Computed values

Within HSE06 on r²SCAN geometries, an O atom (bonded to 1 Ga and 3 Zn at 1.82 to 2.02 Å) in a-InGaZnO (In:Ga:Zn = 1:3:2) (quenched structure 2, no defects) (remark: such values missed their lab check; a learned potential made the glass) is found to have a quadrupole coupling C_Q of ¹⁷O of -2.96 MHz.
Si (Fd-3m) (in shear on (001) along [100], other stresses relaxed) was studied in r²SCAN, where its stiffness of the softest long-wavelength acoustic wave (at 14% shear strain) equals 42.7 GPa and its stiffness of the softest long-wavelength acoustic wave (at 21% shear strain) equals 35.2 GPa.